cubic Sc₂Rh₆B (Fm3̄m, cubic); PET-MAD-S 1.6 (machine-learned potential) (remark: without LO-TO splitting); highest-frequency Γ mode without LO–TO splitting: 611 cm⁻¹
rhombohedral LaYSbBi (R3m, rhombohedral); optB88-vdW; electronic DOS in a window of about ±0.2 eV centered on the Fermi energy: 0.151 states/eV per atom; ⟨v_F⟩: 6.303 10⁵ m/s
Sn2Hg2Se3Te (R3m); OFR2 (remark: doubtful: it includes the strain energy of another functional's geometry); enthalpy of formation: -0.2 eV atom⁻¹
Mg3HgS3Se (Amm2), on the lattice of Cd3HgS3Se; HSE12s; calculated direct gap E_g,dir: 2.407 eV; hole effective mass m_h* harmonically averaged over directions: 0.542 m₀
orthorhombic WInO₄ (Cmmm, orthorhombic), +2% strain along [010], no Poisson relaxation; AM05; electronic DOS in a window of about ±0.2 eV centered on the Fermi energy: 0.223 states/eV per atom
orthorhombic WIrCo₂ (Cmcm, orthorhombic), +1.6% equibiaxial strain in (010); PET-OMat-S (machine-learned potential); strain energy per atom: 10.84 meV per atom; average of the two in-plane principal stresses (tension taken as positive): 8.266 GPa
monoclinic C₈H₁₀ (P2₁/c, monoclinic), 4 GPa; DSH; calculated direct gap E_g,dir: 6.325 eV
monoclinic CF₂OS (P2₁/c, monoclinic); HSE06+D3(BJ); enthalpy of formation: -1.1 eV atom⁻¹
monoclinic AgPb₂As₃ (Cc, monoclinic), fixed AgGe₂As₃ cell; DFT (r2SCAN); electronic DOS in a window of about ±0.4 eV centered on the Fermi energy: 0.431 states/eV per atom
tetragonal Al₂SiO (I4̄2d, tetragonal); DFT-LDA (remark: doubtful: it includes the strain energy of another functional's geometry); enthalpy of formation: -1.0 eV atom⁻¹
tetragonal CaTiO₃ perovskite; evGW@r²SCAN; calculated band gap E_g: 5.0 eV; vs lab value: CaTiO3 (Pnma): band gap 3.5 eV (approximate value)
orthorhombic MgZnSn₂As₄ (Aem2, orthorhombic); DFT (r2SCAN); enthalpy of formation: -0.3 eV atom⁻¹